Simulation summary

transition-state theory on r2SCAN+rVV10 with PBEsol's prefactor gives an Cu self-adatom at a close-packed step on Cu(100), W impurities filling alternate edge positions (remark: this method missed its lab check on barriers; the added element's arrangement is assumed; the prefactor is assumed, and may be tenfold off) a step-edge exchange rate per path for adatom descent at 25 °C of 3e+09 s⁻¹, a step-edge exchange rate per path for adatom descent at 100 °C of 1.3e+10 s⁻¹, a step-edge exchange rate per path for adatom descent at 250 °C of 6.5e+10 s⁻¹ and a step-edge exchange rate per path for adatom descent at 400 °C of 1.6e+11 s⁻¹.
transition-state theory on r2SCAN+rVV10 predicts that a single Ir adatom at a step running parallel to the close-packed rows of Ir(100) (remark: this method missed its lab check on barriers; the prefactor is assumed, and may be tenfold off) has a step-edge exchange rate per path for adatom descent at 25 °C of 2.4e-08 s⁻¹, a step-edge exchange rate per path for adatom descent at 100 °C of 0.00024 s⁻¹, a step-edge exchange rate per path for adatom descent at 250 °C of 8.5 s⁻¹ and a step-edge exchange rate per path for adatom descent at 400 °C of 2900 s⁻¹.
transition-state theory on RPBE with PBEsol's prefactor gives a lone rhodium adatom at a B step on Rh(111) whose edge has cobalt in every second site (remark: the same calculation in r2SCAN+rVV10 missed its lab check on barriers; the added element's arrangement is assumed; the prefactor is assumed, and may be tenfold off; only a scale, as the barrier is under 3 kT) a step-edge exchange rate per path for adatom descent at 400 °C of 1.3e+11 s⁻¹.